Task: estimate the ωB97M-V//r2SCAN+rVV10 result for AlCl3/Si(111):CH3, with each top-layer Si bonded to a single CH3 (0.87 intact molecules per nm²) (remark: not checked against measurements; counts from the monomer, though the vapour can be largely dimers).
Answer: adsorption energy (negative if bound) -0.62 eV

Task: estimate the r2SCAN+rVV10//rev-vdW-DF2 result for Si2H6 adsorbed on Mo(110) precovered with 5.3 Br per nm² (1.12 nm² cell) (remark: the same calculation in rev-vdW-DF2 missed its lab check on clean surfaces; an adsorbed state may be short-lived; only a state on top of the layer, and a chemisorbed one may have been missed; it may split as it lands).
Answer: adsorption energy (negative if bound) -0.34 eV

Task: estimate the rev-vdW-DF2//r2SCAN+rVV10 result for EtOH adsorbed on fluorinated rutile TiO2(110), with 5.2 terminal F and 5.2 bridging F per nm² (0.87 intact molecules per nm²) (remark: not checked against measurements; depends on the slab's thickness; the surface is metastable, as it has a lower form).
Answer: adsorption energy (negative if bound) -0.49 eV

Task: estimate the vdW-DF2 result for TiCp(OMe)3 adsorbed on bare Cu(111) (1.14 intact molecules per nm²) (remark: the same calculation in r2SCAN+rVV10 missed its lab check).
Answer: adsorption energy (negative if bound) -0.69 eV

Task: estimate the r2SCAN+rVV10 result for Ru(EtCp)2 adsorbed on bare W(110) (coverage 0.88 per nm², intact) (remark: this method missed its lab check; partly dissociated, with a bond stretched by over 18%).
Answer: adsorption energy (negative if bound) -3.70 eV

Task: estimate the rev-vdW-DF2//r2SCAN+rVV10 result for tBuNHNH2 adsorbed on hydroxylated α-Al2O3(0001), with 15.3 bridging OH per nm² (0.73 intact molecules per nm²) (remark: not checked against measurements).
Answer: adsorption energy (negative if bound) -0.85 eV

Task: estimate the ωB97M-V//r2SCAN+rVV10 result for C2H6/α-cristobalite SiO2(101) with 4.9 Si–CH3 nm⁻² (0.61 intact molecules per nm²) (remark: not checked against measurements).
Answer: adsorption energy (negative if bound) -0.22 eV

Q: What does RPBE//rev-vdW-DF2 give for cyclo[CH(SiH3)CHCHCHCH] adsorbed on Ni/Si-terminated NiSi(111) (remark: the same calculation in rev-vdW-DF2 missed its lab check)?
A: The adsorption energy (negative if bound) is -0.54 eV and the formation energy (against SiH4(g), CH4(g) and H2(g)) is 6.14 eV.

Q: What does rev-vdW-DF2 give for adsorbed Al(CH3CH(CH2)CH3)2F on the Al–Ni-terminated (110) surface of NiAl (remark: this method missed its lab check)?
A: The adsorption energy (negative if bound) is -1.73 eV and the formation energy (against Al(s), CH4(g), HF(g) and H2(g)) is 2.06 eV.

Task: estimate the ωB97M-V//r2SCAN+rVV10 result for acetylacetone (enol) adsorbed on hydroxylated hexagonal La2O3(0001), with 10.0 OH per nm² (coverage 0.83 per nm², intact) (remark: not checked against measurements; one of several forms of this termination; the surface is metastable, as it has a lower form; at best metastable, as a reacted form is lower in r2SCAN+rVV10; a bond of the surface opens).
Answer: adsorption energy (negative if bound) -1.26 eV

Q: What does optB88-vdW//rev-vdW-DF2 give for Rh(C2H4)2(acac) adsorbed on Rh(211) precovered with 11.2 B per nm² (1.78 nm² cell, acac: acetylacetonate) (remark: the same calculation in rev-vdW-DF2 missed its lab check on clean surfaces)?
A: The adsorption energy (negative if bound) is -2.81 eV.

Task: estimate the RPBE//rev-vdW-DF2 result for N2 on O/Ru(0001) at an O precoverage of 11.8 atoms/nm² (1.02 nm² surface supercell) (remark: the same calculation in rev-vdW-DF2 missed its lab check on clean surfaces).
Answer: adsorption energy (negative if bound) 0.25 eV and change in adsorption energy from the clean surface (positive if weaker) 0.55 eV

Task: estimate the RPBE//rev-vdW-DF2 result for WBr3 on Si-terminated tetragonal WSi2(112) (remark: the same calculation in rev-vdW-DF2 missed its lab check).
Answer: adsorption energy (negative if bound) -4.14 eV and formation energy (against W(s), HBr(g) and H2(g)) -2.81 eV

Task: estimate the RPBE//rev-vdW-DF2 result for CH3CHCH2 adsorbed on N/Ti-terminated TiN(100) (remark: the same calculation in rev-vdW-DF2 missed its lab check).
Answer: adsorption energy (negative if bound) 0.24 eV and formation energy (against CH4(g) and H2(g)) 3.28 eV

Q: What does rev-vdW-DF2//r2SCAN+rVV10 give for SiH3(NMe2) adsorbed on fluorinated β-Ga2O3(010), with 2.9 terminal F and 8.7 bridging F per nm² (0.73 intact molecules per nm²) (remark: not checked against measurements; the surface is metastable, as it has a lower form)?
A: The adsorption energy (negative if bound) is -1.49 eV.

Task: estimate the ωB97M-V//r2SCAN+rVV10 result for SiMe3(NHSiMe3) adsorbed on amorphous Si2N2O with 1.7 NH2, 3.4 OH and 3.4 NH per nm² (0.85 intact molecules per nm²) (remark: not checked against measurements; one small patch, and a learned potential made the glass; the surface is metastable, as it has a lower form).
Answer: adsorption energy (negative if bound) -0.92 eV